Q: What does LDA+U give for BaAl2ZrO6 (No. 148)?
A: The average electron effective mass is 0.59 m₀.

Task: estimate the PBEsol result for ordered Cd0.8Mg0.2S (No. 119) (remark: without LO-TO splitting).
Answer: top zone-centre optical mode 358 cm-1